GaAl3N4 (Amm2, No. 38), -1.5% biaxial strain in the (001) plane; DFT (PBEsol) (remark: without LO-TO splitting); top zone-centre optical mode 729 cm^-1